* HgTeSe2, sheet: DFT-HSE06 ionization potential 5.89 eV
* Ir3Fe in #221, Pb_{Fe} center, sublattice concentration 1/8: DFT-HSE06 density of states within about 0.4 eV of the Fermi level 0.659 states/eV per atom, spin polarisation near the Fermi level 8.49 %, net spin moment of the cell 28.66 μB, largest spin moment on one atom 3.685 μB
* SnLa, (001) film, ~13 Å thick, outermost La replaced by Ba: WC work function 1.98 eV
* Nb3Se4 in #176, (0001) facet, slab thickness = 5.1 Å: DFT-r2SCAN density of states within about 0.2 eV of the Fermi level 0.463 states/eV per atom
* Mo2WSe3Te3 in #8, sheet, number of layers: 2: HSE06+D3 cleavage energy 0.36 J/m²
* Au4Ag4GaSn in C2: DFT-HSE06 energy of formation -0.07 eV per atom
* CuTbSi in #194, neutral Si_{Cu} center, 24-atom host supercell, chemical potentials taken from the elemental phases: DFT-r2SCAN (remark: doubtful: it includes the strain energy of another functional's geometry) defect formation energy -0.07 eV
* TaW2Mo in F-43m: r2SCAN+SOC calculated band gap 0.00 eV
* VRb2F2Br4 in #139: LDA+U largest spin moment on one atom 1.027 μB
* Ca2NI in #194: DFT-HSE06 calculated widest gap near the Fermi level 3.437 eV, calculated gap between filled and empty levels 3.437 eV
* ZnYMgCa in #99: r2SCAN+SOC (remark: doubtful: it includes the strain energy of another functional's geometry) energy of formation -0.21 eV per atom
* WLaB4 in #65: DFT-HSE06 density of states within about 0.4 eV of the Fermi level 0.060 states/eV per atom
* Ni8Mn3Sc in #156: optPBE-vdW density of states within about 0.4 eV of the Fermi level 0.938 states/eV per atom, spin polarisation near the Fermi level -34.82 %, largest spin moment on one atom 3.642 μB
* BeCN2 in #122, (110) facet, slab thickness = 5.4 Å: DFT-PBEsol ionization potential 6.65 eV
* Mo2Si3C5 in #44, (010) facet, slab thickness = 15.3 Å: MS1 density of states within about 0.2 eV of the Fermi level 0.489 states/eV per atom
* TiTaGe in I4/mmm, (001) surface, 7.1 Å film: DFT-HSE06 work function 3.69 eV